Calculated properties

Formula & Symmetry & System & experiment & Method & Remark & Result \\
\hline
KErTe2 & R-3m & (11-20) surface, 4.4 Å film & - & GGA-PBEsol & - & E$_{vac}$ − E$_{CBM}$ 4.91 eV \\
Ga$_{6}$Pd$_{4}$Ca & P$\bar{6}$m2, hexagonal & - & - & GGA-PBEsol & - & E$_{form}$ -0.62 eV/atom \\
ZnCd$_{3}$S$_{2}$Se$_{2}$(010) surface & Amm2, orthorhombic & slab thickness = 10.5 Å & - & TASK & - & E$_{vac}$ − E$_{CBM}$ 2.96 eV \\
Y2Pt4NiGa3 & C222 & - & - & SG4 & - & electronic DOS in a window of about ±0.4 eV centered on the Fermi energy 0.555 states/eV per atom \\
FeCsF$_{4}$ & P4/nmm, tetragonal & barium at the cesium position (site 2 of 2), 1 out of 4 & - & WC & not the ground state; doubtful: the cell's symmetry or starting geometry may have kept it from a lower structure & ΔE$_{sub}$ -3.43 eV \\
CsTaP2O8 & C2/m & O-site Cl (ClO) (site 2 of 3), 1 of 24 replaced & - & r²SCAN & - & ΔE$_{sub}$ 3.48 eV \\
AlW$_{2}$(11$\bar{2}$0) surface & P$\bar{3}$m1, trigonal & slab thickness = 8.9 Å & - & r²SCAN & - & vacuum work function 4.91 eV \\
Al$_{3}$Ag$_{8}$(100) surface & C2/m, monoclinic & slab thickness = 8.8 Å & - & r2SCAN+D3(BJ)-ATM+SOC & doubtful: it includes the strain energy of another functional's geometry & surface energy σ 1.39 J m-2 \\
CaRhO3 & Cmcm & - & - & r2SCAN-L & - & electronic DOS in a window of about ±0.4 eV centered on the Fermi energy 0.367 states/eV per atom; spin polarisation in the vicinity of the Fermi level -49.94 %; largest local spin magnetic moment μ$_{spin}$ 0.558 Bohr magnetons \\
Co$_{3}$Ir$_{2}$ & I4/mmm, tetragonal & - & - & HSE & - & calculated E$_{g}$ 0.00 eV \\
Hg$_{2}$Cd$_{3}$MgTe$_{6}$ & P1, triclinic & antimony at the tellurium position (site 1 of 6), 1 out of 12 & - & GGA-PBEsol & - & calculated energy separation between the highest filled and lowest empty states 0.000 eV \\
ZnSn$_{2}$Mg$_{3}$O$_{6}$ & Pm, monoclinic & neutral missing tin atom (site 1 of 2), simulation box of 24 atoms & - & r2SCAN+D3(BJ) & - & mean outward displacement of first-shell atoms from the defect site 0.116 angstrom; greatest distance moved by any host atom 0.507 angstrom \\
Sc$_{3}$As$_{2}$S(010) surface & Immm, orthorhombic & slab thickness = 8.0 Å & - & GGA-PBEsol & - & electronic DOS in a window of about ±0.2 eV centered on the Fermi energy 0.283 states/eV per atom \\
Zr$_{6}$TeSe$_{5}$ & P$\bar{6}$2m, hexagonal & - & - & PET-OMat-S (machine-learned potential) & - & polycrystalline shear modulus in the Voigt-Reuss-Hill approximation 74.82 GPa; E$_{VRH}$ 184.0 GPa; max. Γ phonon freq. (computed cell) 223.0 cm-1; alloy formation enthalpy from the P63/mmc parent compounds ZrTe and ZrSe 19.93 meV/atom; Poisson's ratio from the Hill-averaged bulk and shear moduli 0.230; aggregate compressional wave velocity V$_{P}$ 5.457 km s⁻¹ \\
SnPb$_{3}$Se$_{2}$Te$_{2}$(010) surface & Cm, monoclinic & slab thickness = 4.4 Å & - & GGA-PBEsol & - & surface energy σ 0.26 J m-2 \\
α-polonium(001) surface & - & slab thickness = 9.9 Å & bulk Po (Pm-3m): band gap = 0 eV (metallic, no gap) & HSE & - & calculated E$_{g}$ 0.00 eV \\